{"compound": "AuAl", "space_group": "P21/m", "system": "rearranged defect that replaces one Au with C, cell with β = 92°", "method": "PBEsol + defect scattering theory", "remark": "not checked against measurements; less reliable, as a host atom has left its site; another form may be the real one", "residual resistivity in the dilute limit (averaged over directions) [μΩ cm per at.%]": 24.9}
{"compound": "w-AlN", "system": "B substituting for Al neighboring Ge substituting for Al, charge -1, atom: N with 1 B at 1.39 Å and 2 Al at 1.84 to 1.85 Å, 1.4 Å from the defect", "method": "PBEsol ΔSCF on r2SCAN geometries", "remark": "such values missed their lab check", "core-level N 1s binding-energy shift (relative to the perfect crystal) [eV]": -1.49}